DFT results

When Ag3Mg2PtO6 in C2/m is calculated with r2SCAN, the elastic stiffness constant C46 is -0.4 GPa.
We ran r2SCAN on CaY2Rh3 in P4/mmm and found that its elastic stiffness constant C11 is 152 GPa, its elastic stiffness constant C12 is 74.3 GPa, its elastic stiffness constant C13 is 67.7 GPa, its elastic stiffness constant C33 is 143 GPa, its elastic stiffness constant C44 is 35.6 GPa and its elastic stiffness constant C66 is 38.5 GPa.
We ran r²SCAN+rVV10 on lanthanum diselenide in #129 and found that its elastic stiffness constant C11 is 129 GPa, its elastic stiffness constant C12 is 62.6 GPa, its elastic stiffness constant C13 is 42.0 GPa, its elastic stiffness constant C33 is 132 GPa, its elastic stiffness constant C44 is 36.7 GPa and its elastic stiffness constant C66 is 28.1 GPa.
When SrY3B4O12 in #155 is calculated with r2SCAN, the elastic stiffness constant C11 is 205 GPa, the elastic stiffness constant C12 is 111 GPa, the elastic stiffness constant C13 is 82.4 GPa, the elastic stiffness constant C33 is 122 GPa, the elastic stiffness constant C44 is 31.8 GPa and the elastic stiffness constant C14 is 26.7 GPa.
When TaHoCa2O6 in #14 is calculated with r2SCAN, the elastic stiffness constant C11 is 255 GPa, the elastic stiffness constant C12 is 120 GPa, the elastic stiffness constant C13 is 85.6 GPa, the elastic stiffness constant C22 is 297 GPa, the elastic stiffness constant C23 is 84.8 GPa and the elastic stiffness constant C33 is 282 GPa.
When C8H40N4O16P4 in #14 is calculated with r²SCAN+rVV10, the elastic stiffness constant C46 is -2.6 GPa.
We ran r2SCAN on MoTaTi2 in #71 and found that its elastic stiffness constant C11 is 277 GPa, its elastic stiffness constant C12 is 130 GPa, its elastic stiffness constant C13 is 92.0 GPa, its elastic stiffness constant C22 is 274 GPa, its elastic stiffness constant C23 is 118 GPa and its elastic stiffness constant C33 is 265 GPa.
When MgBiO2F in #11 is calculated with r2SCAN, the elastic stiffness constant C44 is 93.3 GPa, the elastic stiffness constant C55 is 21.3 GPa, the elastic stiffness constant C66 is 26.1 GPa, the elastic stiffness constant C15 is 11.3 GPa, the elastic stiffness constant C25 is 7.1 GPa and the elastic stiffness constant C35 is 12.3 GPa.
We ran r2SCAN on Sr2BN2I in #11 and found that its elastic stiffness constant C46 is -1.2 GPa.
We ran r²SCAN+rVV10 on 2H-tungsten disulfide and found that its elastic stiffness constant C11 is 256 GPa, its elastic stiffness constant C12 is 59.4 GPa, its elastic stiffness constant C13 is 10.1 GPa, its elastic stiffness constant C33 is 49.1 GPa and its elastic stiffness constant C44 is 15.8 GPa.
When In2Sc6ON in #225 is calculated with r2SCAN, the elastic stiffness constant C11 is 208 GPa, the elastic stiffness constant C12 is 58.5 GPa and the elastic stiffness constant C44 is 83.8 GPa.
We ran r2SCAN on TiCo8 in I4/mmm and found that its elastic stiffness constant C11 is 338 GPa, its elastic stiffness constant C12 is 87.5 GPa, its elastic stiffness constant C13 is 163 GPa, its elastic stiffness constant C33 is 250 GPa, its elastic stiffness constant C44 is 135 GPa and its elastic stiffness constant C66 is 45.4 GPa.
When ScY2Te3 in #71 is calculated with r²SCAN+rVV10, the elastic stiffness constant C44 is 12.7 GPa, the elastic stiffness constant C55 is 75.9 GPa and the elastic stiffness constant C66 is 13.1 GPa.
When C16H12N2O4PbS in #2 is calculated with r²SCAN+rVV10, the elastic stiffness constant C11 is 19.9 GPa, the elastic stiffness constant C12 is 13.9 GPa, the elastic stiffness constant C13 is 12.7 GPa, the elastic stiffness constant C22 is 35.2 GPa, the elastic stiffness constant C23 is 15.6 GPa and the elastic stiffness constant C33 is 37.9 GPa.
When La2RuAl3 in P63/mmc is calculated with r2SCAN, the elastic stiffness constant C11 is 125 GPa, the elastic stiffness constant C12 is 41.4 GPa, the elastic stiffness constant C13 is 66.4 GPa, the elastic stiffness constant C33 is 171 GPa and the elastic stiffness constant C44 is 60.0 GPa.
We ran r2SCAN on Ag2PdBa8 in #12 and found that its elastic stiffness constant C11 is 22.2 GPa, its elastic stiffness constant C12 is 10.3 GPa, its elastic stiffness constant C13 is 8.5 GPa, its elastic stiffness constant C22 is 18.8 GPa, its elastic stiffness constant C23 is 8.5 GPa and its elastic stiffness constant C33 is 23.6 GPa.
We ran r2SCAN on NbLaSr2O6 in #14 and found that its elastic stiffness constant C46 is 9.4 GPa.
We ran r²SCAN+rVV10 on Sr(ClO4)2·4H2O in #2 and found that its elastic stiffness constant C24 is -3.3 GPa, its elastic stiffness constant C25 is -4.1 GPa, its elastic stiffness constant C26 is 3.7 GPa, its elastic stiffness constant C34 is -2.2 GPa, its elastic stiffness constant C35 is -0.6 GPa and its elastic stiffness constant C36 is 0.9 GPa.
We ran r²SCAN+rVV10 on C8H10ClNO3 in #2 and found that its elastic stiffness constant C11 is 18.3 GPa, its elastic stiffness constant C12 is 9.7 GPa, its elastic stiffness constant C13 is 8.0 GPa, its elastic stiffness constant C22 is 49.7 GPa, its elastic stiffness constant C23 is 30.6 GPa and its elastic stiffness constant C33 is 59.1 GPa.
We ran r²SCAN+U on MnMgP2O7 in #2 and found that its elastic stiffness constant C24 is -8.4 GPa, its elastic stiffness constant C25 is 7.2 GPa, its elastic stiffness constant C26 is 3.5 GPa, its elastic stiffness constant C34 is -10.8 GPa, its elastic stiffness constant C35 is 3.6 GPa and its elastic stiffness constant C36 is -17.4 GPa.
We ran r2SCAN on Al6RuCo5 in #65 and found that its elastic stiffness constant C11 is 382 GPa, its elastic stiffness constant C12 is 82.9 GPa, its elastic stiffness constant C13 is 116 GPa, its elastic stiffness constant C22 is 385 GPa, its elastic stiffness constant C23 is 115 GPa and its elastic stiffness constant C33 is 258 GPa.
We ran r2SCAN on AuPt2Sc in #123 and found that its elastic stiffness constant C11 is 279 GPa, its elastic stiffness constant C12 is 152 GPa, its elastic stiffness constant C13 is 153 GPa, its elastic stiffness constant C33 is 295 GPa, its elastic stiffness constant C44 is 95.3 GPa and its elastic stiffness constant C66 is 104 GPa.
When Sr3Zn4Al4 in I-43m is calculated with r2SCAN, the elastic stiffness constant C11 is 108 GPa, the elastic stiffness constant C12 is 20.5 GPa and the elastic stiffness constant C44 is 21.1 GPa.
We ran r²SCAN+rVV10 on MgHg4Se5 in P3m1 and found that its elastic stiffness constant C11 is 70.2 GPa, its elastic stiffness constant C12 is 46.9 GPa, its elastic stiffness constant C13 is 38.5 GPa, its elastic stiffness constant C33 is 81.4 GPa, its elastic stiffness constant C44 is 10.8 GPa and its elastic stiffness constant C14 is 0.0 GPa.
We ran r2SCAN on Pd2YGe in #62 and found that its elastic stiffness constant C44 is 37.3 GPa, its elastic stiffness constant C55 is 55.3 GPa and its elastic stiffness constant C66 is 51.4 GPa.
When IrCaPN in #129 is calculated with r2SCAN, the elastic stiffness constant C11 is 269 GPa, the elastic stiffness constant C12 is 122 GPa, the elastic stiffness constant C13 is 82.0 GPa, the elastic stiffness constant C33 is 312 GPa, the elastic stiffness constant C44 is 70.7 GPa and the elastic stiffness constant C66 is 135 GPa.
We ran r2SCAN on Pt4La3P2 in #12 and found that its elastic stiffness constant C44 is 39.0 GPa, its elastic stiffness constant C55 is 54.2 GPa, its elastic stiffness constant C66 is 39.2 GPa, its elastic stiffness constant C15 is -9.8 GPa, its elastic stiffness constant C25 is -27.0 GPa and its elastic stiffness constant C35 is -13.9 GPa.
When Al5Rh6Hf in #65 is calculated with r2SCAN, the elastic stiffness constant C11 is 325 GPa, the elastic stiffness constant C12 is 122 GPa, the elastic stiffness constant C13 is 190 GPa, the elastic stiffness constant C22 is 326 GPa, the elastic stiffness constant C23 is 188 GPa and the elastic stiffness constant C33 is 230 GPa.
When PdTa2Ti in #99 is calculated with r2SCAN, the elastic stiffness constant C11 is 235 GPa, the elastic stiffness constant C12 is 184 GPa, the elastic stiffness constant C13 is 145 GPa, the elastic stiffness constant C33 is 241 GPa, the elastic stiffness constant C44 is 75.8 GPa and the elastic stiffness constant C66 is 72.5 GPa.
We ran r2SCAN on AgTi5 in #65 and found that its elastic stiffness constant C44 is 61.0 GPa, its elastic stiffness constant C55 is 80.0 GPa and its elastic stiffness constant C66 is 60.6 GPa.
We ran r2SCAN on ZrRu6Ga5 in Cmmm and found that its elastic stiffness constant C44 is 116 GPa, its elastic stiffness constant C55 is 102 GPa and its elastic stiffness constant C66 is 83.9 GPa.
When SnTi9O20 in #12 is calculated with r2SCAN, the elastic stiffness constant C11 is 427 GPa, the elastic stiffness constant C12 is 144 GPa, the elastic stiffness constant C13 is 131 GPa, the elastic stiffness constant C22 is 383 GPa, the elastic stiffness constant C23 is 90.3 GPa and the elastic stiffness constant C33 is 336 GPa.